Computed values

| compound | symmetry | system | method | remark | result |
|---|---|---|---|---|---|
| ScAl7N8 | Cm | Mo on Sc's site, an ordered alloy | HSE06 | less sure for a partly filled d or f shell; a charge may not be stable; the host's gap may be too narrow | trap depth E_c − E_t (−/2−) 0.19 eV |
| amorphous silicon oxycarbide with 9% C and no H (modelled as Si42C10O64) | - | reaction Si-O + H2S → Si-SH + H-O of one molecule with one Si-O bond, at one 1.66 Å bond picked as typical, with the attacked Si bonded to 3 O and 1 C, and the leaving O to 2 Si at an angle of 129° to the bond | PBE0-D3(BJ) on r2SCAN+rVV10 geometries | barely checked against measurements; the glass is a bond-switching model; probably about 0.2 eV too low, to judge by coupled cluster on molecules; a higher saddle may lie on the way | E(TS) − E(free molecule) − E(empty glass) 2.16 eV; activation energy relative to the molecule's lowest-energy state next to the bond 2.64 eV |
| amorphous Ga-Zn mixed oxide with a molar Ga-to-Zn ratio of 1:5 | - | Ga atom (neighbours O at 1.84, 1.86 and 1.87 Å; H at 1.62 Å; nearest metal Zn at 3.04 Å; 1.62 Å from the defect) at an O vacancy holding one H (charge -1; as H on metal; the missing O was bonded to 2 Ga and 1 Zn; nearest metals Ga at 1.6 Å, Zn at 2.0 Å, Ga at 2.9 Å, Zn at 3.0 Å and Zn at 3.3 Å) | HSE06 on r2SCAN geometries | such values missed their lab check; a learned potential made the glass; metals trap two of the electrons, and in HSE06 such forms are almost never as stable as charge +1; the sign means little, as η is near 1 | ⁷¹Ga quadrupolar coupling constant C_Q -9.7 MHz; EFG tensor asymmetry 0.88 |
| reaction Mo(PhMe)2* + O* → Mo(PhMe)* + cyclo[C(CH3)(O)CHCHCHCHCH]* on Mo(110) precovered with 9.1 O per nm² | - | slab area 1.75 × 10⁻¹⁴ cm² per cell | rev-vdW-DF2 | this method missed its lab check on clean surfaces' barriers; includes a transfer of charge that depends on the cell, and is probably overstated; the path may rise further; only an estimate, as no saddle converged | E_TS − E_IS, with the reactants adsorbed separately as the initial state 2.35 eV |
| alpha-Al₂O₃ | R3̄c, rhombohedral | lead dopant on an aluminum site, charge 0, spin 1/2, about C3 symmetry, nucleus: Al with 6 O at 1.82 to 1.99 Å, 2.95 Å from the atom with the most spin, mean of 3 alike | HSE06 | the isotropic part lacks core polarization | a_iso(²⁷Al) -4.35 MHz; ²⁷Al anisotropic hyperfine constant b (A∥ = a + 2b) 0.35 MHz |
| rhombohedral perovskite LaAlO₃ | - | scandium dopant on an aluminum site, charge 0, atom: O with 1 Al at 1.84 Å, 1 Sc at 2.03 Å and 4 La at 2.49 to 2.97 Å, 2.0 Å from the defect | r2SCAN | - | ground-state Bader charge of O -1.47 e; change in O Bader charge relative to the perfect crystal 0.08 e |
| LaF3(0001) | - | ligand transfer F* + Ga(NMe2)3 → NMe2* + GaF(NMe2)2, which hands NMe2 to a top La atom (originally bonded to 9 F), 1.33 nm² cell | rev-vdW-DF2//r2SCAN+rVV10 | r2SCAN+rVV10 missed its lab check on barriers; a higher saddle may lie on the way; a lower path may exist | energy barrier from the adsorbed state 1.58 eV; TS energy relative to separated reactants 0.13 eV; reverse barrier from the adsorbed products 0.18 eV; effective barrier including desorption, defined as the largest rise from any state to a later state 2.61 eV |
| amorphous oxide with a metal composition of In:Ga:Zn = 1:2:1 | - | O atom (bonded to 2 In and 1 Ga at 1.90 to 2.17 Å), sample 7, generated by quenching, no defect introduced | LAK on r2SCAN geometries | such values missed their lab check; a learned potential made the glass | oxygen-17 quadrupolar coupling C_Q 4.60 MHz |
| splitting of surface-bound C₂H₄ into 2 surface-bound CH₂ fragments on aluminum-terminated Ni₂Al₃(101̄1) | - | - | optB88-vdW//rev-vdW-DF2 | not checked against measurements | surface reaction energy ΔE, each adsorbate in its own cell -0.29 eV |
| low-cristobalite SiO₂(101) (single-silanol coverage: 4.9 nm⁻²) | - | band of the O-H stretch of OH bonded to Si (one mode per cell) at the reacting site before the step Si-O-H* + HfCl4 → Si-O-HfCl3* + HCl (earlier: SiCl4 binds at O-H and loses Cl as HCl, then H2O replaces the grafted group's Cl with OH, releasing HCl (three times)), computational cell 1.6 nm² in area | r2SCAN+rVV10 | such values missed their lab check in r2SCAN+rVV10 | harmonic normal-mode frequency 3859 cm^-1; anharmonic wavenumber ν̃_anh (Morse approximation) 3675 cm^-1; vibrational wavenumber in the harmonic approximation with hydrogen exchanged for deuterium 2810 cm^-1 |
| an O vacancy near the interface of HfO2/SiO2 on Si(001) (model 2) | - | 0.6 Å into the amorphous SiO2 from interface 3, the second interface of SiO2 with HfO2, at a site bonded to 1 Hf + 1 Si | TASK | one site in one model; one charge is only metastable; the same calculation in HSE06 missed its lab check | (+1/0) charge transition level above the Si VBM -0.21 eV |
| Os2Al3 | I4/mmm | O at a vacancy of Os near Os on Al's site, replacing one 2a Al atom | r2SCAN | it's magnetic in only some functionals | Δr(O, nearest ideal Os site) 1.32 Å |
| aqueous Al(OH)₂(H₂O)-OAl(OH)₂(H₂O) + HBr reaction (Al–O cleavage, Al₂O₃ cluster model) | - | explicit solvation by 3 extra waters, 1 molar etchant in preassociated form, direct channel, not via an adduct | r2SCAN-D4/SMD//B3LYP-D4 | this method missed its lab check; includes the metal's uptake of water; the metal may hold too few waters; forms with a further bridge, which can be much lower, were left out | reactant-complex free energy at 25 °C, referenced to the free reactants -47.0 kJ/mol; Gibbs free energy change from the separated reactants to the product complex at 25 °C -15.0 kJ/mol |
| bare Cu(111) surface | - | surface Cu atom (bonded to 9 Cu, and to N of the adsorbate; 0.2 Å above the adsorbate-free surface's top heavy atom) beside intact adsorbed SiH2(NHtBu)2, coverage 0.67 × 10¹⁴ cm⁻² | r2SCAN ΔSCF on r2SCAN+rVV10 geometries | its lab check passed, but had no case like this | Cu 2p3/2 binding energy (referenced to the Fermi level, calibrated to one measured line) 932.58 eV; binding energy offset of the copper 2p3/2 photoemission peak from the substrate's own peak -0.22 eV; Cu 2p3/2 initial-state shift vs. the substrate line -0.27 eV; ΔBE_final(Cu 2p3/2) vs. substrate peak 0.05 eV |
| β-Ga₂O₃ film (C2/m phase, (100) orientation, free-standing, 6 cation layers) | - | indexed with a = 12.2 Å, b = 3.0 Å, c = 5.8 Å, (2×1) slab, each surface with 5 adsorbed H₂O per 35 Å² | r2SCAN+rVV10 | not checked against measurements; some molecules are loosely bound and turn easily; sensitive to the arrangement of H | mean Bader charge of H2O bound to no cations (at the face with the higher vacuum level) 0.00 e; average bond distance d_avg on the higher-vacuum-level face for H₂O coordinated by 1 cation 2.04 Å; average partial charge (Bader) on H₂O attached to 1 cation on the face where the vacuum level is higher 0.01 e |
| bare bixbyite In2O3(111) | - | etch step *OH + *OH → *O + H2O(g) (H2O forming from OH and a neighbouring OH; once the site has reacted with 2 HBr), 1.78 nm² cell | HSE06-D3(BJ)//r2SCAN+rVV10 | not checked against measurements; the initial surface may have a lower form; the product is barely a minimum | ΔE to the adsorbed products, before desorption 1.49 eV |